Computed values

a-SiO2 with OH coverage of 4.1 nm⁻², C atom (in C4H11O3Si; bonded to 3 H and C; one of 2 alike) of the adsorbed product of the step O-Si(OEt)3* + H2O → O-Si(OH)(OEt)2* + EtOH (earlier: Si(OEt)4 binds at O-H and loses OEt as EtOH), coverage 0.69 per nm² by HSE06 ΔSCF on r2SCAN+rVV10 geometries (remark: not checked against measurements; one small patch, and a learned potential made the glass; the surface is metastable, as it has a lower form; the product may have lower forms) → core-level C 1s binding-energy shift (relative to C bonded to 3 H and C in gaseous Si(OEt)4) 0.08 eV
acetylacetone (enol) adsorbed on bare bixbyite Y2O3(111), coverage 0.52 per nm², intact by r2SCAN+rVV10 (remark: at best metastable, as a reacted form is lower in r2SCAN+rVV10) → length of the shortest adsorbate-to-surface C-Y bond 2.67 Å, length of the shortest adsorbate-to-surface O-Y bond 2.31 Å, length of the shortest adsorbate-to-surface C-O bond 1.43 Å, largest change in carbon-carbon bond length on adsorption 0.147 Å, largest change in C-O bond length on adsorption 0.113 Å, largest change in O-H bond length on adsorption -0.051 Å
gas-phase reaction AlCl(NMe2)2 → Al(NMe2)2 + Cl by PBE0-D3(BJ) → Al-Cl bond length to the leaving ligand in the reactant 2.104 Å, overall Wiberg-Mayer bond order between the leaving ligand and the rest of the complex 0.92, relaxed force constant (1/compliance constant) of the scissile bond 244 N/m, net charge on the dissociating ligand in the undissociated reactant from Bader analysis -0.83 e, electronic bond dissociation energy without fragment relaxation 507 kJ mol⁻¹
amorphous Si3N4 with surface densities of 4.3 NH2 and 4.3 NH per nm², reaction N-H* + Hf(NO3)4 → N-Hf(NO3)3* + HNO3, 1.16 nm² cell, gas at 10 Pa by transition-state theory on rev-vdW-DF2//r2SCAN+rVV10 (remark: this method missed its lab check on sticking probabilities; crowded by its periodic images; its edge-sharing tetrahedra may be unusually reactive; one patch of a glass that a learned potential made; the slab has a lower form) → log10 of the site-normalised net rate (s⁻¹) at 150 °C, parallel reactions not considered 0.6, log10 of the site-normalised net rate (s⁻¹) at 250 °C, parallel reactions not considered 1.3, log10 of the site-normalised net rate (s⁻¹) at 350 °C, parallel reactions not considered 0.6, log10 of the site-normalised net rate (s⁻¹) at 450 °C, parallel reactions not considered 0.0